Simulation summary

| crystal | case | method | remark | ΔE_ads relative to the clean surface (positive = weaker adsorption) [eV] |
|---|---|---|---|---|
| H2 adsorbed on Rh(111) precovered with 2.5 acac per nm² | 1.57 nm² cell, acac: acetylacetonate | r2SCAN+rVV10//rev-vdW-DF2 | the same calculation in rev-vdW-DF2 missed its lab check on clean surfaces; it may split as it lands; the slab's lower magnetic state isn't used; the clean surface's cell may differ in width | 0.13 |
| SiCl adsorbed on Si-precovered Mo(110) with 14.3 Si atoms per nm² | 1.12 nm² cell | RPBE//rev-vdW-DF2 | the same calculation in rev-vdW-DF2 missed its lab check on clean surfaces; an adsorbed state may be short-lived | 1.25 |
| further O atom added to Ru(0001) with an existing O coverage of 5.0 atoms nm⁻² | 1.59 nm² cell | rev-vdW-DF2 | this method missed its lab check on clean surfaces; the clean surface's cell may differ in width | 0.55 |
| atomic H adsorbed on Ni/Si-terminated NiSi(111) precovered with 2.6 H per nm² | 1.54 nm² cell | RPBE//rev-vdW-DF2 | the same calculation in rev-vdW-DF2 missed its lab check on clean surfaces; the layer rearranges into a higher form than its reference, and a lower one may exist; the clean surface's cell may differ in width | 0.44 |